DFT results

- cobalt nickel germanide CoNiGe4 in Fmmm, no. 69, Si_Ge, sublattice concentration 1/16: GGA-PBEsol unit-cell parameter a 8.060 Å, cell length b 8.091 Å, lattice constant c 10.16 Å, average distance from the impurity site to the 13 nearest atoms 2.756 Å, ΔV_atom/V_atom -0.828 %
- intermetallic Zr5In in P-62m, no. 189, Mo_Zr (next to 2 In and 10 Zr), sublattice concentration 1/30: r²SCAN unit-cell parameter a 5.517 Å, lattice constant c 5.162 Å, average distance from the impurity site to the 12 nearest atoms 3.113 Å, ΔV_atom/V_atom -1.098 %
- intermetallic Fe2Ni7 in P-62m, no. 189, Cu_Fe, sublattice concentration 1/6: GGA-PBEsol unit-cell parameter a 6.744 Å, lattice constant c 2.434 Å, average distance from the impurity site to the 11 nearest atoms 2.450 Å, ΔV_atom/V_atom 0.032 %
- AgCu5Zn4 in P4/mmm, Mg substituting for Ag, 1 in 4: r²SCAN (remark: doubtful: the k-mesh, or the interpolation on it, may be too coarse) unit-cell parameter a 2.866 Å, lattice constant c 15.63 Å, average distance from the impurity site to the 14 nearest atoms 2.840 Å
- K2NaInP2 in C2/c, Se substituting for P, 1 in 8: GGA-PBEsol unit-cell parameter a 9.359 Å, cell length b 14.94 Å, lattice constant c 6.651 Å, average distance from the impurity site to the 4 nearest atoms 2.927 Å, ΔV_atom/V_atom 2.132 %
- CaSnO3 in R-3, Ga substituting for Sn, 12.5% Ga: r²SCAN unit-cell parameter a 5.477 Å, lattice constant c 15.28 Å, average distance from the impurity site to the 6 nearest atoms 2.028 Å, ΔV_atom/V_atom -1.048 %
- hexagonal Pd2Ge, Pb_Pd (11-fold site), with 16.7% lead: r²SCAN unit-cell parameter a 6.731 Å, lattice constant c 3.825 Å, average distance from the impurity site to the 11 nearest atoms 2.993 Å, ΔV_atom/V_atom 11.81 %
- Ga5As3Sb2 in Cm, no. 8: r²SCAN unit-cell parameter a 7.159 Å, cell length b 20.72 Å, lattice constant c 4.146 Å
- rhombohedral Al4C3 in R-3m, Sb substituting for Al (site 1 of 2), 1 in 28: r²SCAN unit-cell parameter a 3.354 Å, lattice constant c 25.00 Å, average distance from the impurity site to the 4 nearest atoms 2.103 Å, ΔV_atom/V_atom 1.473 %
- hexagonal perovskite Ba5Nb4O15, Sb_Nb (3-fold site), sublattice concentration 1/4: r²SCAN unit-cell parameter a 5.807 Å, lattice constant c 11.86 Å, average distance from the impurity site to the 3 nearest atoms 1.903 Å, ΔV_atom/V_atom 0.239 %
- intermetallic IrCo2Pt in P4/nmm, no. 129: r²SCAN unit-cell parameter a 3.762 Å, lattice constant c 7.385 Å
- Si4Ge3Sn in C2, Sb substituting for Sn, 1 in 6: r²SCAN unit-cell parameter a 8.044 Å, cell length b 11.36 Å, lattice constant c 3.986 Å, average distance from the impurity site to the 4 nearest atoms 2.575 Å, ΔV_atom/V_atom -0.008 %